First-principles data

- ordered CsPbCl1.5Br1.5 (Cm): PET-OMAD-S+D3(BJ) (machine-learned potential) atomic volume 37 Å³/atom
- ordered SnS0.2Se0.8 (R-3m), under biaxial strain of +1% in the (0001) plane, other dimensions fixed: PET-OMAD-S (machine-learned potential) strain energy per atom 1.891 meV per atom, mean in-plane stress σ∥ (positive = tensile) 1.148 GPa
- Pt3 Te2, 2D sheet, in-plane εxx = εyy = -2%: PET-OMat-S (machine-learned potential) softest optical mode frequency at q = 0 (negative if unstable) 36.48 cm^-1
- Hf2 P1 (P-62m): MS2 electronic density of states near the Fermi level (within about 0.2 eV) 0.635 states/eV per atom
- Br2 Li4 Se2 Sr1 (P4/mmm), constrained to the Li4SrSe2I2 lattice: PBE0@PBE calculated bandgap 4.3 eV
- KLaTi2O6 (Amm2): GGA-PBEsol calculated bandgap 1.8 eV
- NaLiI6O16 (P-4), +0.8% biaxial strain in the (100) plane: GGA-PBE (remark: doubtful: the cell may not be fully relaxed) crystallographic density Dx 4.365 g/cc, avg. NN distance rNN 1.892 Å, shortest Li–X distance (X in the first shell) 2.285 Å, longest Li bond length in the first coordination shell 2.290 Å, lattice strain perpendicular to the (100) planes -0.655 %
- Cd4 Mg3 Se1 Te6 (Cm): GGA-PBEsol lattice parameter a 14.98 Å, unit cell dimension b 4.530 Å, length of lattice vector c 13.54 Å, crystallographic density Dx 4.966 g/cc, avg. NN distance rNN 2.735 Å, lattice angle β of the conventional cell 95.69 °
- WMoTe4 (Pm): PBE+D3(BJ) shortest Te–X distance (X in the first shell) 2.688 Å, longest Te bond length in the first coordination shell 2.813 Å
- Cd1 Co2 O4 (Pmmn): GGA-PBE atomic volume 11 Å³/atom
- dhcp Pd (P63/mmc): GGA-PBEsol bulk modulus B 204 GPa [expt.: Pd (fcc, Fm-3m): bulk modulus = 189 GPa (293 K, adiabatic)]
- bcc Sr, biaxially strained by +1.6% in the (001) plane: GGA-PBEsol crystallographic density Dx 2.820 g/cc, avg. NN distance rNN 4.063 Å, shortest Sr–X distance (X in the first shell) 4.063 Å, longest Sr bond length in the first coordination shell 4.063 Å, lattice strain perpendicular to the (001) planes -2.295 % [expt.: unstrained Sr (γ, bcc, Im-3m): density = 2.52 g/cm³ (high-temperature phase, actual measurement temperature unclear)]
- Al1 Ru2 Ti1 (P4/mmm), uniaxial [001] strain of +3%, laterally clamped: GGA-PBE softest optical mode frequency at q = 0 (negative if unstable) 144.0 cm^-1
- TaSi5C5Sn (Cm): MACE-MPA-0 (machine-learned potential) (remark: without LO-TO splitting) top zone-centre optical mode 744 cm^-1
- HfZr3O8 (P-42m): GGA-PBEsol atomic volume 11 Å³/atom
- F7 K2 Na1 Ni2 (I4/mmm): PBE+U formation enthalpy -2.7 eV/atom
- ordered SnS0.5Se1.5 (P3m1), biaxially strained by +2% in the (0001) plane: DFT-LDA strain energy per atom 5.425 meV per atom, mean in-plane stress σ∥ (positive = tensile) 1.698 GPa
- ordered MgSn0.5Ge0.5O3 (R3), P = 2 GPa: rigid-ion Morse (force field) atomic volume 11 Å³/atom
- ZnCd3Se2Te2 (P3m1): PBE+D3 (remark: doubtful: it includes the strain energy of another functional's geometry) formation enthalpy -0.5 eV/atom
- Ag1 Cu1 F6 V1 (P4_2nm): r²SCAN largest atomic spin magnetic moment 1.730 μB
- Ba2SrTi3O9 (Pmm2), -3.6% uniaxial strain along [001], other dimensions held: GGA-PBE avg. NN distance rNN 2.093 Å, shortest Sr–X distance (X in the first shell) 2.695 Å, longest Sr bond length in the first coordination shell 3.428 Å
- Ag2 Ba1 S2 (P-3m1), biaxially strained by +3% in the (10-10) plane: GGA-PBE calculated bandgap 0.8 eV
- Li1 Nb1 O1 S1 (Imm2): GGA-PBEsol calculated bandgap 0.0 eV
- ordered Ge0.2Si0.8 (R3m), biaxially strained by +1% in the (10-10) plane: GGA-PBEsol length of lattice vector c 47.87 Å, crystallographic density Dx 2.950 g/cc, avg. NN distance rNN 2.370 Å, shortest Ge–X distance (X in the first shell) 2.385 Å, longest Ge bond length in the first coordination shell 2.419 Å, lattice strain perpendicular to the (10-10) planes -0.515 %
- Ca2NCl (P-3m1): PBE+D3(BJ) atomic volume 19 Å³/atom
- O5 V2 (C2/m), constrained to the Nb2O5 lattice: GGA-PBEsol direction-averaged hole mass mh (harmonic mean) 2.034 m_e
- ordered Sn0.5Ge0.1Si0.4 (R3m), biaxially strained by +1% in the (11-20) plane: PET-MAD-S 1.6 (machine-learned potential) atomic volume 28 Å³/atom
- ordered HgS0.5Se0.5 (Cm): Stillinger-Weber (force field) GH 21.29 GPa, VRH-averaged elastic modulus E 57.06 GPa, Voigt-Reuss-Hill Poisson ratio ν_VRH 0.340, longitudinal wave velocity of the polycrystalline aggregate 3.312 km/s, vt (polycrystal) 1.631 km/s, elastic Debye temperature θD 182.7 K
- ordered In0.5GaAl0.5O3 (R3): GGA-PBE (remark: doubtful: it includes the strain energy of another functional's geometry) formation enthalpy -1.9 eV/atom
- Re1 S2 Se2 Ta1 (P3m1): DFT-LDA electronic density of states near the Fermi level (within about 0.2 eV) 0.789 states/eV per atom
- Bi1 Pt2 (P4/nmm), biaxially strained by -1% in the (100) plane: r2SCAN+rVV10 calculated bandgap 0.0 eV
- ordered Sn0.75Ge0.25O2 (P2): GGA-PBEsol atomic volume 11 Å³/atom